Calculated properties

[r²SCAN+SOC] orthorhombic Nb9NiPt17 (No. 44): density of states within about 0.4 eV of the Fermi level = 0.561 states/eV per atom
[optB88-vdW] trigonal MoSeTe3Ti (No. 156), neutral missing Se atom (v_Se) (site 1 of 2), supercell of 36 atoms: density of states within about 0.4 eV of the Fermi level = 0.582 states/eV per atom